Q: What does r2SCAN give for the (10-14) AgCaI3 surface (space group R-3, No. 148)?
A: The E_surf is 0.1 J m⁻².

Q: What does r2SCAN give for the (10-11) TiTl2Si3O9 surface (space group P63/m, No. 176)?
A: The E_surf is 1.1 J m⁻².

Q: What does r2SCAN give for the (01-19) surface of Na2Sr2N (space group P-3m1) (remark: perhaps lowered by a distortion)?
A: The E_surf is 0.3 J m⁻².

Task: estimate the r2SCAN+U result for the (010) TiMnO4 surface (space group Cmmm, No. 65).
Answer: E_surf 1.0 J m⁻²

Task: estimate the r2SCAN result for the (101) surface of Te8Se (space group C2).
Answer: E_surf 0.1 J m⁻²

Q: What does r2SCAN give for the (11-20) AlInO3 surface (space group R3c, No. 161)?
A: The E_surf is 1.5 J m⁻².

Task: estimate the r2SCAN result for the (10-12) Ti3LiS4 surface (space group P-3m1, No. 164).
Answer: E_surf 0.8 J m⁻²

Task: estimate the r2SCAN result for the (0001) surface of Li8Ti3TaN8 (space group P-3m1).
Answer: E_surf 0.3 J m⁻²

Q: What does r2SCAN+rVV10 give for the (001) TaAg3S4 surface (space group I-42m, No. 121) (remark: may be polar)?
A: The E_surf is 1.1 J m⁻².

Task: estimate the r2SCAN result for the (011) aluminium perrhenate surface (space group C2/c, No. 15).
Answer: E_surf 0.3 J m⁻²

Task: estimate the r2SCAN result for the (210) surface of VO2 (space group I4/m).
Answer: E_surf 0.5 J m⁻²

Task: estimate the r2SCAN+rVV10 result for the (001) Pd3SeS2 surface (space group P42/mmc, No. 131).
Answer: E_surf 0.9 J m⁻²

Task: estimate the r2SCAN+U result for the (001) FeMn2KO6 surface (space group Cmcm, No. 63) (remark: may be polar).
Answer: E_surf 0.9 J m⁻²

Task: estimate the r2SCAN+U result for the (31-1) Ni3Pb2O8 surface (space group C2/m, No. 12) (no spin) (remark: may be polar).
Answer: E_surf 1.2 J m⁻²

Q: What does r2SCAN give for the (10-11) surface of Y2Cu3Zn8Al6 (space group R-3m)?
A: The E_surf is 1.2 J m⁻².

Q: What does r2SCAN+rVV10 give for the (102) Pd5GeSb surface (space group P4/mmm, No. 123)?
A: The E_surf is 1.6 J m⁻².